Computed values

We ran transition-state theory on rev-vdW-DF2//r2SCAN+rVV10 (no better than guessing on published processes) on the initial uptake of bis(cyclopentadienyl)dihydridomolybdenum after the inhibitor (dimethylamino)trimethylsilane (100 Pa; a full layer wherever it stays) on bare Mo(110) surface versus an amorphous Si₃N₄ surface with 4.3 NH₂ per nm² and 4.3 NH per nm² (precursor pressure of 10 Pa) (remark: this method missed its lab check on sticking probabilities; first steps on ideal surfaces, not a film's selectivity; one patch of a glass that a learned potential made; the slab has a lower form; this approach missed its lab check on selectivity; uptake on Mo(110) is rough) and found that its log10 of the uptake rate on Mo(110) over that on Si3N4 (150 °C) is 13.4, its log10 of the uptake rate on Mo(110) over that on Si3N4 (250 °C) is 10.9 and its log10 of the uptake rate on Mo(110) over that on Si3N4 (350 °C) is 9.3.